First-principles data

Calculations on RbAu (Pm-3m) (constrained to the CsAu lattice) with r2SCAN meta-GGA yield a G_Hill of 6.16 GPa, a polycrystalline Young's modulus (Hill) of 14.68 GPa, a second-order elastic constant C11 of 18.27 GPa, a second-order elastic constant C12 of 2.77 GPa and a second-order elastic constant C44 of 5.27 GPa.

Calculations on Bi2Sb2Se3Te3 (Cm) (-2% uniaxial strain along [010]) with PBE+D3(BJ) yield an energy difference ΔE with respect to the unstrained lattice of 2.139 meV per atom and a uniaxial stress (tension positive) of -1.149 GPa.

Calculations on AuNiPdSn (P3m1) with DFT (PBE) yield a mean Fermi speed of 3.972 10⁵ m/s.

Calculations on IrPtSi2 (Pmn21) ([010]–[100] shear strain: +4.5%) with DFT (PBE) yield a density of electronic states g(E) within roughly 0.2 eV on either side of the Fermi level of 0.130 states/eV per atom.